Calculations on CaLaMo2O8 [I-4] with r²SCAN+U yield an O 2p electron count per atom (filled states) of 4.8 and an occupied O 2p band centre relative to the VBM of -4.60 eV.

Calculations on La$_{2}$ScSn$_{2}$ [P4/mbm] with r2SCAN yield a La 5d electron count per atom (filled states) of 2.2, a La 5d-band center vs. E$_{F}$ (occupied states) of -1.66 eV, a La 4f electron count per atom (filled states) of 0.1, a La 4f-band center vs. E$_{F}$ (occupied states) of -1.26 eV, a Sc 3d electron count per atom (filled states) of 1.5 and a Sc 3d-band center vs. E$_{F}$ (occupied states) of -1.10 eV.

With r2SCAN, we obtain for Al$_{2}$BaNi$_{2}$ [P4/nmm] a Ba 5p electron count per atom (filled states) of 5.9, a Ba 5p-band center vs. E$_{F}$ (occupied states) of -13.28 eV, a Ni 3d electron count per atom (filled states) of 9.0, a Ni 3d-band center vs. E$_{F}$ (occupied states) of -1.82 eV, an Al 3p electron count per atom (filled states) of 2.4 and an Al 3p-band center vs. E$_{F}$ (occupied states) of -2.63 eV.

With r2SCAN, we obtain for CKO$_{7}$PSn [P2$_{1}$] a K 3p electron count per atom (filled states) of 6.0, an occupied K 3p band centre relative to the VBM of -11.11 eV, a Sn 5s electron count per atom (filled states) of 0.6, an occupied Sn 5s band centre relative to the VBM of -8.00 eV, a Sn 5p electron count per atom (filled states) of 0.9 and an occupied Sn 5p band centre relative to the VBM of -5.70 eV.

Calculations on C$_{20}$H$_{26}$N$_{4}$O$_{6}$ [P-1] with r²SCAN+rVV10 yield a C 2p electron count per atom (filled states) of 2.7, an occupied C 2p band centre relative to the VBM of -4.55 eV, a H 1s electron count per atom (filled states) of 0.6, an occupied H 1s band centre relative to the VBM of -5.74 eV, an O 2p electron count per atom (filled states) of 4.7 and an occupied O 2p band centre relative to the VBM of -2.70 eV.

With r2SCAN, we obtain for Cr$_{5}$Ge$_{2}$Mo [P-4m2] a Mo 4d electron count per atom (filled states) of 5.4, a Mo 4d-band center vs. E$_{F}$ (occupied states) of -3.16 eV, a Cr 3d electron count per atom (filled states) of 5.2, a Cr 3d-band center vs. E$_{F}$ (occupied states) of -2.26 eV, a Ge 4s electron count per atom (filled states) of 1.2 and a Ge 4s-band center vs. E$_{F}$ (occupied states) of -10.36 eV.

Calculations on Zr4RuIr3 [I4/mmm] with r2SCAN yield a Zr 4d electron count per atom (filled states) of 2.9, a Zr 4d-band center vs. E$_{F}$ (occupied states) of -3.34 eV, a Ru 4d electron count per atom (filled states) of 7.4, a Ru 4d-band center vs. E$_{F}$ (occupied states) of -2.81 eV, an Ir 5d electron count per atom (filled states) of 8.0 and an Ir 5d-band center vs. E$_{F}$ (occupied states) of -3.49 eV.

Calculations on AmKPo$_{2}$ [R-3m] with r²SCAN+rVV10 yield a K 3p electron count per atom (filled states) of 6.0, a K 3p-band center vs. E$_{F}$ (occupied states) of -14.08 eV, an Am 6d electron count per atom (filled states) of 1.9, an Am 6d-band center vs. E$_{F}$ (occupied states) of -2.95 eV, an Am 5f electron count per atom (filled states) of 6.6 and an Am 5f-band center vs. E$_{F}$ (occupied states) of -0.62 eV.

With r²SCAN+U, we obtain for SrLa3Ti4O12 [P1] an O 2p electron count per atom (filled states) of 4.9 and an occupied O 2p band centre relative to the VBM of -4.84 eV.

Calculations on BaPdRhSi$_{2}$ [I-4m2] with r2SCAN yield a Ba 5p electron count per atom (filled states) of 6.0, a Ba 5p-band center vs. E$_{F}$ (occupied states) of -13.89 eV, a Rh 4d electron count per atom (filled states) of 8.4, a Rh 4d-band center vs. E$_{F}$ (occupied states) of -3.31 eV, a Pd 4d electron count per atom (filled states) of 9.2 and a Pd 4d-band center vs. E$_{F}$ (occupied states) of -4.46 eV.

Calculations on C$_{13}$H$_{20}$Cl$_{2}$N$_{2}$Ru [Cc] with r²SCAN+rVV10 yield a N 2p electron count per atom (filled states) of 3.6, an occupied N 2p band centre relative to the VBM of -6.35 eV, a H 1s electron count per atom (filled states) of 0.7, an occupied H 1s band centre relative to the VBM of -6.05 eV, a Ru 4d electron count per atom (filled states) of 6.7 and an occupied Ru 4d band centre relative to the VBM of -1.70 eV.

With r²SCAN+rVV10, we obtain for C$_{17}$H$_{14}$ClNO$_{5}$ [P-1] a C 2p electron count per atom (filled states) of 2.6, an occupied C 2p band centre relative to the VBM of -4.96 eV, a H 1s electron count per atom (filled states) of 0.7, an occupied H 1s band centre relative to the VBM of -5.71 eV, an O 2p electron count per atom (filled states) of 4.5 and an occupied O 2p band centre relative to the VBM of -3.97 eV.

With r²SCAN+U, we obtain for NpO$_{9}$Rb$_{3}$U$_{2}$ [P-3m1] a Rb 4p electron count per atom (filled states) of 5.9, an occupied Rb 4p band centre relative to the VBM of -9.75 eV, a U 6d electron count per atom (filled states) of 1.6, an occupied U 6d band centre relative to the VBM of -3.68 eV, a U 5f electron count per atom (filled states) of 2.5 and an occupied U 5f band centre relative to the VBM of -1.52 eV.

With r2SCAN, we obtain for Ba$_{2}$Nb$_{6}$O$_{21}$Te$_{2}$ [C2/m] a Ba 5p electron count per atom (filled states) of 5.9, an occupied Ba 5p band centre relative to the VBM of -10.43 eV, a Nb 4d electron count per atom (filled states) of 2.5, an occupied Nb 4d band centre relative to the VBM of -3.65 eV, a Te 5s electron count per atom (filled states) of 1.3 and an occupied Te 5s band centre relative to the VBM of -7.69 eV.

Calculations on C$_{2}$H$_{5}$KN$_{3}$O$_{4}$PS [P-1] with r²SCAN+rVV10 yield a K 3p electron count per atom (filled states) of 6.0, an occupied K 3p band centre relative to the VBM of -11.70 eV, a C 2p electron count per atom (filled states) of 1.7, an occupied C 2p band centre relative to the VBM of -6.92 eV, a P 3p electron count per atom (filled states) of 1.6 and an occupied P 3p band centre relative to the VBM of -6.24 eV.

With r²SCAN+rVV10, we obtain for C8H6Cl2Cu2N4 [P21/c] a Cu 3d electron count per atom (filled states) of 9.6, an occupied Cu 3d band centre relative to the VBM of -0.98 eV, a C 2p electron count per atom (filled states) of 2.4, an occupied C 2p band centre relative to the VBM of -6.25 eV, a N 2p electron count per atom (filled states) of 3.0 and an occupied N 2p band centre relative to the VBM of -5.84 eV.